{"formula": "β-Si3N4(0001) (NH2: 6.0/nm², NH: 6.0/nm²)", "case": "reaction N-H* + SiMe2(OMe)2 → N-SiMe2(OMe)* + MeOH (first ligand exchange), calculated in a cell of 1.50 square nanometers", "xc": "r²SCAN+rVV10", "length of the new silicon–nitrogen bond in the reaction product [Å]": 1.70}